Computed values

| formula | symmetry | functional | remark | low-frequency dielectric constant |
|---|---|---|---|---|
| ordered In0.5Sc0.5N | P-4m2, tetragonal | LDA | - | 12.0 |
| ZnGeN2 | R-3m, rhombohedral | PBEsol | doubtful | 57.1 |
| In3BP4 | P-43m, cubic | PBEsol | doubtful | 16.2 |
| Al2MgSe4 | Fd-3m, cubic | PBEsol | - | 11.7 |
| WMoBa2O8 | I-4, tetragonal | PBEsol | - | 9.7 |
| BSb | F-43m, cubic | PBEsol | - | 11.9 |
| CdGeN2 | R-3m, rhombohedral | LDA | doubtful | 44.3 |
| LiAlGeO4 | I-4 | PBEsol | - | 5.9 |